Simulation summary

Task: estimate the PET-OMat-S (machine-learned potential) result for FeCo3 (No. 123) (under biaxial strain of -1% in the (100) plane).
Answer: volume per atom 11.0 Å^3/atom

Task: estimate the PBE+D3 result for Sr2PbSnO6 (I4/m) (at 6 GPa).
Answer: computed band gap 1.03 eV

Q: What does HSE06@PBE give for CaPbAl4Se8 (No. 89)?
A: The computed band gap is 3.29 eV.

Task: estimate the PBE result for LuMg3 (No. 221).
Answer: bulk modulus K 41 GPa